Simulation summary

Crystal & Space group & Case & Theory & Remark & Result \\
\hline
IrCp(CO)2 adsorbed on Ir(211) precovered with 7.7 CO per nm² & - & A = 1.82 nm² & r2SCAN+rVV10//rev-vdW-DF2 & the same calculation in rev-vdW-DF2 missed its lab check on clean surfaces; an adsorbate's ring lies on the surface, and has nearly left its metal; an adsorbed state may be short-lived & ΔE$_{ads}$ (negative for stable adsorption) -3.61 eV \\
TaN & P-62m & Re diffusing by the vacancy mechanism, substitutional on the Ta site, paired with V_Ta & PBEsol on r2SCAN geometries & not checked against measurements; may not be converged with the cell's size & E$_b$(solute–vacancy), with E$_b$ > 0 for attraction 0.67 eV \\